First-principles data

r²SCAN run on tetragonal YSc5Ni4 (space group No. 123) finished: formation energy = -0.3 eV per atom
r²SCAN run on tetragonal Ca5Mg4Ag (space group No. 123) finished: formation energy = -0.1 eV per atom
r2SCAN+rVV10 run on orthorhombic TlAgSeS (space group No. 24) finished: formation energy = -0.2 eV per atom
r²SCAN run on monoclinic NiMn2Se4 (space group No. 12) finished: formation energy = -0.6 eV per atom
r²SCAN run on trigonal Ga4Al2O9 (space group No. 165) finished: formation energy = -2.5 eV per atom
r²SCAN run on U2PuN3 (space group Immm) finished: formation energy = -1.5 eV per atom
r²SCAN run on monoclinic Rb2BaAs2O6 (space group No. 12) finished: formation energy = -2.0 eV per atom
r²SCAN run on Pd5AgAs (space group P4/mmm) finished: formation energy = -0.2 eV per atom